Computed values

PBEsol+D3 gives C6H18Cl4P2Si (P21/c) a calculated smallest direct gap of 4.152 eV.